| Crystal | Space group | System | Functional | Remark | Result | experiment |
|---|---|---|---|---|---|---|
| In<sub>3</sub>GaAl<sub>2</sub>Sb<sub>6</sub> | Cm | under biaxial strain of +0.8% in the (100) plane | PET-OMAD-S+D3(BJ) (machine-learned potential) | - | volume 31 Å³/atom | - |
| trigonal ZrTaWC3 | P-3m1, #164 | -0.8% uniaxial strain along [1-100] | PET-MAD-S 1.6 (machine-learned potential) | - | volume 11 Å³/atom | - |
| NbMoS<sub>2</sub>Se<sub>2</sub> | P3m1 | - | PBE+D3(BJ) | - | volume 19 Å³/atom | - |
| rhombohedral zinc carbonate | R-3c, rhombohedral | on the lattice of MnCO3 | RPBE+U | - | calculated band gap 3.1 eV | - |
| SnSiO4 | F-43m | - | DFT-PBE | doubtful: it includes the strain energy of another functional's geometry | formation energy -1.9 eV/atom | - |
| TaTi<sub>3</sub>Si<sub>4</sub> | Pmmm | - | DFT-PBEsol | - | longest distance from Si to its first shell of neighbours 2.896 Å | - |
| Ge | P43212 | - | DFT-PBEsol | - | bulk modulus 60 GPa | bulk modulus 76 GPa (Ge-III, st12, pressure derivative fixed at 5, compression) |
| FePt<sub>2</sub>Ni<sub>9</sub> | Cmmm | under biaxial strain of +4.5% in the (001) plane | DFT-PBE | - | density of states within about 0.4 eV of the Fermi level 1.330 states/eV per atom; spin polarisation near the Fermi level -57.60 %; largest spin moment on one atom 2.919 μB; energy relative to the unstrained cell 27.36 meV/atom; mean in-plane stress, positive in tension 7.403 GPa | - |
| BeHg<sub>2</sub>Mg<sub>2</sub>Te<sub>5</sub> | R3m | - | PET-OMAD-S (machine-learned potential) | - | elastic constant C44 10.93 GPa | - |
| ZrSiCSn | P3m1 | on the lattice of GeSiCSn | DFT-PBE | - | density of states within about 0.2 eV of the Fermi level 0.176 states/eV per atom | - |
| GeSi2N4 | Pm | +1.2% biaxial strain in the (001) plane | GFN1-xTB (tight binding) | - | mean electron effective mass 0.84 m_e | - |
| WO3 | Pm-3m | -1% biaxial strain in the (001) plane | DFT-HSE06 | - | calculated band gap 1.6 eV | WO3 (P21/c): band gap 2.6 eV (n-type) |